Simulation summary

crystal, space group, system, theory, remark, result
Al5P2AsSb2, R3m, -, GGA-PBEsol, without LO-TO splitting, highest zone-center phonon frequency 435 cm⁻¹
In3Ga2P4As, #44, -0.5% biaxial strain in the (001) plane, HSE06 hybrid DFT, -, lowest optical phonon at the zone centre (negative if imaginary) 54.19 cm⁻¹
Ca2CoO3, Immm, -, r2SCAN meta-GGA, -, density 4.238 g/cm³; mean distance to the nearest neighbour 2.028 Å; lattice constant a 3.289 Å; lattice constant b 3.660 Å; lattice constant c 12.18 Å; mean distance from the Co site to its 4 nearest neighbours 1.887 Å
MgLaCu2, P63/mmc, -, r2SCAN meta-GGA, doubtful: it relaxed to a cell whose proportions differ from the given one's by over 8%, theoretical band gap 0.0 eV
Sc2AgGa, #123, -, SG4, -, volume 19 Å³ per atom
MgGeP2O8, C2/m, -, SCAN+rVV10, doubtful, hole mass (harmonic mean over directions) 1.829 m_e
MgCdZnS3, #44, -, rev-vdW-DF2, -, mean electron effective mass 0.18 electron masses
Sb6S3Se2Te4, #8, at 1.5 GPa, HISS+SOC, -, theoretical band gap 0.2 eV
V2Sn, #139, at 9 GPa, r2SCAN meta-GGA, -, volume 15 Å³ per atom
Cs3K2AgSb2, #166, -, r2SCAN meta-GGA, -, lattice constant a 6.268 Å; lattice constant c 29.52 Å; density 4.109 g/cm³; mean distance to the nearest neighbour 3.337 Å
ε-titanium(II) oxide, -, +4.5% biaxial strain in the (0001) plane, GGA-PBEsol, -, lowest optical phonon at the zone centre (negative if imaginary) 242.2 cm⁻¹
ordered Mg0.6Zn0.4Se, #119, -, GGA-PBEsol, -, hole mass (harmonic mean over directions) 0.451 m_e; shear modulus (Hill average) 19.04 GPa; Young's modulus (Hill average) 51.08 GPa; elastic constant C11 86.57 GPa; elastic constant C12 27.83 GPa